trigonal TiSnSi₂O₈ (space group P3, trigonal); PBEsol; mass density 2.508 g/cm^3; average nearest-neighbour interatomic distance 1.708 Å; lattice constant a 5.332 Å; c-axis length 9.433 Å; mean interatomic distance between titanium and its 4 nearest neighbouring atoms 1.806 Å; mean interatomic distance between tin and its 4 nearest neighbouring atoms 1.927 Å
In2Ga3As3N2 (space group C2); PBEsol; mass density 5.995 g/cm^3; average nearest-neighbour interatomic distance 2.155 Å; lattice constant a 11.80 Å; cell length b 5.440 Å; c-axis length 8.379 Å; β (conventional cell) 134.6 deg
orthorhombic CrMoO₆ (space group Pmc2₁, orthorhombic); PBEsol; mass density 3.286 g/cm^3; average nearest-neighbour interatomic distance 1.665 Å; lattice constant a 6.281 Å; cell length b 4.860 Å; c-axis length 8.077 Å; mean interatomic distance between chromium and its 6 nearest neighbouring atoms 2.200 Å
cubic MgZnSc₄Se₈ (space group F4̄3m, cubic); PBEsol; mass density 4.497 g/cm^3; average nearest-neighbour interatomic distance 2.547 Å; lattice constant a 11.00 Å; mean interatomic distance between magnesium and its 4 nearest neighbouring atoms 2.531 Å; mean interatomic distance between zinc and its 4 nearest neighbouring atoms 2.467 Å
L10 CuNi (space group P4/mmm, tetragonal); PBE (remark: doubtful); mass density 8.939 g/cm^3; average nearest-neighbour interatomic distance 2.508 Å; mean interatomic distance between nickel and its 12 nearest neighbouring atoms 2.523 Å; mean interatomic distance between copper and its 12 nearest neighbouring atoms 2.523 Å
monoclinic SnGe₃S₅Se₃ (space group Cm, monoclinic); PBEsol; mass density 4.763 g/cm^3; average nearest-neighbour interatomic distance 2.465 Å; lattice constant a 12.16 Å; cell length b 7.121 Å; c-axis length 7.143 Å; β (conventional cell) 124.2 deg
orthorhombic Al₃InP₂AsSb (space group Pmm2, orthorhombic); PBE; mass density 3.771 g/cm^3; average nearest-neighbour interatomic distance 2.475 Å; lattice constant a 4.125 Å; cell length b 8.277 Å; c-axis length 5.860 Å; mean interatomic distance between indium and its 4 nearest neighbouring atoms 2.626 Å
hexagonal Ge₃Sn₃N₈ (space group P6̄, hexagonal); PBEsol; mass density 5.726 g/cm^3; average nearest-neighbour interatomic distance 1.898 Å; lattice constant a 8.414 Å; c-axis length 3.245 Å; mean interatomic distance between tin and its 4 nearest neighbouring atoms 2.028 Å
MgZn3Si4N8 (space group P1); PBEsol; mass density 4.451 g/cm^3; average nearest-neighbour interatomic distance 1.818 Å; lattice constant a 5.023 Å; cell length b 5.248 Å; c-axis length 6.295 Å; mean interatomic distance between zinc and its 4 nearest neighbouring atoms 2.043 Å
CdNi2O4 (space group Fd-3m); PBEsol; mass density 6.501 g/cm^3; average nearest-neighbour interatomic distance 1.975 Å; lattice constant a 8.436 Å; mean interatomic distance between cadmium and its 4 nearest neighbouring atoms 2.132 Å
cubic Cs₃KF₄ (space group Pm3̄m, cubic); r²SCAN; mass density 4.171 g/cm^3; average nearest-neighbour interatomic distance 2.946 Å; lattice constant a 5.892 Å; mean interatomic distance between cesium and its 6 nearest neighbouring atoms 2.946 Å; mean interatomic distance between potassium and its 6 nearest neighbouring atoms 2.946 Å
monoclinic Mg₆SbP₂As (space group C2/m, monoclinic); PBEsol; mass density 2.873 g/cm^3; average nearest-neighbour interatomic distance 2.610 Å; lattice constant a 8.421 Å; cell length b 9.022 Å; c-axis length 6.167 Å; β (conventional cell) 93.58 deg
TaNb2V3N6 (space group P-6); PBEsol; mass density 8.100 g/cm^3; average nearest-neighbour interatomic distance 1.970 Å; lattice constant a 5.039 Å; c-axis length 5.628 Å; mean interatomic distance between tantalum and its 6 nearest neighbouring atoms 2.147 Å; mean interatomic distance between niobium and its 6 nearest neighbouring atoms 2.118 Å
tetragonal Bi₂Cl₅F (space group I4/mmm, tetragonal); r²SCAN; mass density 3.545 g/cm^3; average nearest-neighbour interatomic distance 2.540 Å; lattice constant a 7.624 Å; c-axis length 9.898 Å; mean interatomic distance between fluorine and its 2 nearest neighbouring atoms 2.281 Å; mean interatomic distance between chlorine and its 2 nearest neighbouring atoms 2.696 Å
orthorhombic SnGe₃O₈ (space group Immm, orthorhombic); PBEsol; mass density 6.337 g/cm^3; average nearest-neighbour interatomic distance 1.909 Å; lattice constant a 5.949 Å; cell length b 6.353 Å; c-axis length 6.442 Å; mean interatomic distance between tin and its 6 nearest neighbouring atoms 2.024 Å
monoclinic Cs₃P₂BrCl₈ (space group C2/m, monoclinic); r²SCAN; mass density 3.160 g/cm^3; average nearest-neighbour interatomic distance 2.627 Å; lattice constant a 12.99 Å; cell length b 7.448 Å; c-axis length 8.950 Å; β (conventional cell) 90.58 deg
SOD-zinc oxide; PBE; mass density 4.462 g/cm^3; average nearest-neighbour interatomic distance 2.003 Å; lattice constant a 5.664 Å; mean interatomic distance between zinc and its 4 nearest neighbouring atoms 2.003 Å; vs expt.: ZnO (hexagonal, P63mc): density 5606 kg/m³ (293 K)
monoclinic SiSSe (space group Pc, monoclinic); LDA; mass density 3.409 g/cm^3; average nearest-neighbour interatomic distance 2.181 Å; lattice constant a 5.894 Å; cell length b 7.829 Å; c-axis length 5.915 Å; β (conventional cell) 96.81 deg; vs expt.: SiSSe (phase not stated): density 2.67 g/cm³ (orthorhombic, shock-synthesised, X-ray density)
triclinic Al₅InAs₃P₃ (space group P1, triclinic); PBEsol; mass density 3.507 g/cm^3; average nearest-neighbour interatomic distance 2.404 Å; lattice constant a 6.897 Å; cell length b 6.902 Å; c-axis length 6.907 Å; mean interatomic distance between phosphorus and its 4 nearest neighbouring atoms 2.406 Å
monoclinic In₂Al₃GaAs₆ (space group C2, monoclinic); PBEsol; mass density 4.694 g/cm^3; average nearest-neighbour interatomic distance 2.490 Å; lattice constant a 5.802 Å; cell length b 17.44 Å; c-axis length 5.802 Å; β (conventional cell) 90.05 deg
tetragonal MgZnF₄ (space group I4₁md, tetragonal); PBEsol; mass density 4.064 g/cm^3; average nearest-neighbour interatomic distance 2.000 Å; lattice constant a 6.610 Å; c-axis length 6.197 Å; mean interatomic distance between magnesium and its 6 nearest neighbouring atoms 1.997 Å; mean interatomic distance between zinc and its 6 nearest neighbouring atoms 2.037 Å
SnGeSi2O8 (space group P1); r²SCAN; mass density 3.114 g/cm^3; average nearest-neighbour interatomic distance 1.685 Å; lattice constant a 5.125 Å; cell length b 5.205 Å; c-axis length 9.077 Å; mean interatomic distance between germanium and its 4 nearest neighbouring atoms 1.747 Å
monoclinic CaCdC₂O₆ (space group P2₁/c, monoclinic); r²SCAN; mass density 3.707 g/cm^3; average nearest-neighbour interatomic distance 1.493 Å; lattice constant a 4.445 Å; cell length b 6.568 Å; c-axis length 9.459 Å; β (conventional cell) 117.9 deg
monoclinic PdIrGe (space group Pm, monoclinic); PBEsol; mass density 13.87 g/cm^3; average nearest-neighbour interatomic distance 2.460 Å; lattice constant a 6.378 Å; cell length b 3.743 Å; c-axis length 6.380 Å; β (conventional cell) 118.9 deg